| crystal | system | theory | remark | result |
|---|---|---|---|---|
| amorphous oxide with a metal composition of In:Ga:Zn = 1:3:2 | Ga atom (bonded to 5 O at 1.81 to 2.35 Å), melt-quench model no. 6, without defects | LAK on r2SCAN geometries | such values missed their lab check; a learned potential made the glass; the sign means little, as η is near 1 | ⁷¹Ga quadrupolar coupling constant C_Q -19.3 MHz |
| amorphous Ga-Zn oxide (Ga:Zn = 5:1) | Ga atom (bonded to 4 O; 3.87 Å from the defect) at an O vacancy with one H 2.1 Å away (charge -1; as H on metal; the missing O was bonded to 3 Ga; the metals nearest to the vacant site are Ga at 1.5 Å, Ga at 1.6 Å, Ga at 2.1 Å, Ga at 3.2 Å and Zn at 3.3 Å) | r2SCAN | such values missed their lab check; a learned potential made the glass; metals trap two of the electrons | ⁷¹Ga quadrupolar coupling constant C_Q 20.9 MHz; EFG tensor asymmetry 0.10 |
| amorphous oxide with a metal composition of In:Ga:Zn = 3:2:1 | Ga atom (bonded to 4 O; 3.10 Å from the defect) at an O vacancy (charge +2; the missing O was bonded to 2 In, 1 Ga and 1 Zn; nearest metals In at 2.5 Å, Zn at 2.5 Å, In at 2.6 Å, Ga at 3.1 Å and Ga at 3.1 Å) | LAK on r2SCAN geometries | such values missed their lab check; a learned potential made the glass | ⁷¹Ga quadrupolar coupling constant C_Q 14.1 MHz |
| amorphous oxide with a metal composition of In:Ga:Zn = 2:1:3 | Ga atom (bonded to 4 O at 1.81 to 1.89 Å), melt-quench model no. 4, without defects | r2SCAN with semicore states | such values missed their lab check; a learned potential made the glass | ⁷¹Ga quadrupolar coupling constant C_Q 16.1 MHz |
| low-density a-InGaZnO4 (ρ = 5.24 g/cm³) | Ga atom (bonded to 5 O; 3.85 Å from the defect) at an O vacancy with one H 2.6 Å away (charge -1; as H on metal; the missing O was bonded to 2 In and 2 Zn; the metals nearest to the vacant site are In at 1.6 Å, In at 2.0 Å, Zn at 2.2 Å, Zn at 2.3 Å and Ga at 3.4 Å) | r2SCAN | such values missed their lab check; a learned potential made the glass; metals trap two of the electrons, and in HSE06 such forms are almost never as stable as charge +1 | ⁷¹Ga quadrupolar coupling constant C_Q -16.8 MHz; EFG tensor asymmetry 0.63 |
| amorphous In-Ga-O with In:Ga = 1:2 | Ga atom (bonded to 4 O; 3.92 Å from the defect) at an O vacancy (charge 0; the missing O was bonded to 2 In and 2 Ga; nearest metals In at 1.8 Å, Ga at 2.1 Å, Ga at 2.1 Å, In at 2.6 Å and Ga at 3.3 Å) | LAK on r2SCAN geometries | such values missed their lab check; a learned potential made the glass; the sign means little, as η is near 1 | ⁷¹Ga quadrupolar coupling constant C_Q 14.4 MHz |
| amorphous In-Ga-O with In:Ga = 1:1 | Ga atom (bonded to 4 O; 3.31 Å from the defect) at an O vacancy holding two H (charge 0; as two H on metals; the missing O was bonded to 2 In and 2 Ga; nearest metals Ga at 2.2 Å, Ga at 2.2 Å, In at 2.3 Å, In at 2.8 Å and In at 3.4 Å) | HSE06 on r2SCAN geometries | such values missed their lab check; a learned potential made the glass | ⁷¹Ga quadrupolar coupling constant C_Q -19.8 MHz |
| amorphous oxide with a metal composition of In:Ga:Zn = 2:3:1 | Ga atom (bonded to 4 O; 3.56 Å from the defect) at interstitial H (charge +1; as a hydroxyl; nearest metals Ga at 2.6 Å, In at 2.7 Å, In at 2.7 Å, Zn at 3.2 Å and Ga at 3.2 Å) | HSE06 on r2SCAN geometries | such values missed their lab check; a learned potential made the glass; includes a lasting rearrangement of the glass | ⁷¹Ga quadrupolar coupling constant C_Q 24.4 MHz |
| amorphous In-Ga-O with In:Ga = 3:1 | Ga atom (bonded to 4 O; 3.94 Å from the defect) at an O vacancy (charge 0; the missing O was bonded to 2 In and 2 Ga; nearest metals Ga at 1.7 Å, In at 2.3 Å, Ga at 2.4 Å, In at 2.5 Å and Ga at 3.5 Å) | HSE06 on r2SCAN geometries | such values missed their lab check; a learned potential made the glass; the structure isn't a minimum in HSE06; it may ionize in a larger cell | ⁷¹Ga quadrupolar coupling constant C_Q 23.3 MHz |
| amorphous Ga-Zn-O with Ga:Zn = 1:1 | Ga atom (bonded to 4 O; 3.94 Å from the defect) at interstitial H (charge -1; as a hydroxyl; nearest metals Zn at 2.2 Å, Zn at 2.4 Å, Ga at 2.5 Å, Ga at 3.0 Å and Ga at 3.0 Å) | LAK on r2SCAN geometries | such values missed their lab check; a learned potential made the glass; metals trap two of the electrons; includes a lasting rearrangement of the glass | ⁷¹Ga quadrupolar coupling constant C_Q 9.8 MHz |
| amorphous Ga-Zn-O with Ga:Zn = 2:1 | Ga atom (bonded to 4 O; 2.36 Å from the defect) at interstitial H (charge -1; as a hydroxyl; nearest metals Ga at 2.4 Å, Ga at 2.6 Å, Ga at 2.8 Å, Ga at 2.9 Å and Ga at 3.1 Å) | HSE06 on r2SCAN geometries | such values missed their lab check; a learned potential made the glass; metals trap two of the electrons | ⁷¹Ga quadrupolar coupling constant C_Q -13.7 MHz |
| amorphous In-Ga-Zn oxide (In:Ga:Zn = 1:2:1) | Ga atom (bonded to 4 O; 2.55 Å from the defect) at interstitial H (charge -1; as H on metal; nearest metals Zn at 1.7 Å, Ga at 1.9 Å, Zn at 2.4 Å, Ga at 2.5 Å and In at 3.4 Å) | HSE06 on r2SCAN geometries | such values missed their lab check; a learned potential made the glass; usually not the lowest form at this charge | ⁷¹Ga quadrupolar coupling constant C_Q 17.6 MHz |